Calculated properties

| Crystal | Symmetry | System | Theory | Remark | Substitution energy [eV] |
|---|---|---|---|---|---|
| CaZnSi | No. 194 | Ni$_\text{Zn}$ defect, 1 of 8 replaced | DFT (LDA) | doubtful: it includes the strain energy of another functional's geometry | 0.0 |
| ScRhPt2 | P4/mmm | Hf substituting for Sc, 1 in 8 | r2SCAN+SOC | doubtful: it includes the strain energy of another functional's geometry | -0.4 |
| Ba$_3$Mg$_2$Al$_7$ | No. 166 | Cd$_\text{Al}$ defect (6-fold site), 1 of 28 replaced | TM | - | 0.1 |
| Mo$_3$B$_2$ | No. 127 | Gd$_\text{Mo}$ defect (12-fold site), 1 of 18 replaced | DFT (r2SCAN) | - | 2.9 |
| NaY$_2$AgSe$_4$ | No. 10 | Mg$_\text{Ag}$ defect, 1 of 4 replaced | DFT-PBEsol | - | -1.4 |
| LiTl2SbCl6 | C2/m | Ti substituting for Sb, 1 in 4 | hybrid DFT (HSE06) | - | -4.2 |
| Mg$_3$Cd$_2$ZnS$_6$ | No. 156 | Ga$_\text{Zn}$ defect, 1 of 4 replaced | DFT (LDA) | doubtful: it includes the strain energy of another functional's geometry | 1.1 |
| GaAlS3 | R32 | Se substituting for S (site 1 of 2), 1 in 24 | PET-OMat-S (machine-learned potential) | - | 0.4 |
| VIr$_2$Zn | No. 123 | Ga$_\text{Zn}$ defect, 1 of 8 replaced | DFT-PBEsol | - | -0.6 |
| HfCu2 | P6/mmm | Au substituting for Cu, 1 in 24 | DFT-PBEsol | - | -0.6 |
| η-Ti$_4$Cu$_2$O | - | Zr$_\text{Ti}$ defect (6-fold site), 1 of 16 replaced | hybrid DFT (HSE06) | - | 0.4 |
| Nb5Te4 | I4/m | Ta substituting for Nb (12-fold site), 1 in 15 | DFT-PBEsol | - | 0.2 |
| Nb$_3$S$_4$ | No. 176 | Rh$_\text{Nb}$ defect, 1 of 12 replaced | WC | doubtful: it includes the strain energy of another functional's geometry | 2.4 |
| MgZr3C2 | P63/mmc | N substituting for C, 1 in 12 | MS1 | doubtful: it includes the strain energy of another functional's geometry | -1.8 |
| CdHg$_3$STe$_3$ | No. 38 | As$_\text{S}$ defect, 1 of 4 replaced | DFT (r2SCAN) | - | 1.1 |
| Hg$_3$Zn$_2$Se$_5$ | No. 8 | Bi$_\text{Hg}$ defect (site 2 of 3), 1 of 9 replaced | DFT (LDA) | doubtful: it includes the strain energy of another functional's geometry | 1.0 |